r2SCAN gives a (0001)-oriented surface of Ca2Mg4Zn (space group No. 166) (22.2 Å film) an avg. NN distance r_NN of 2.980 Å, a geometric slab thickness excluding atomic radii of 20.55 Å and a smallest interatomic separation of 2.774 Å.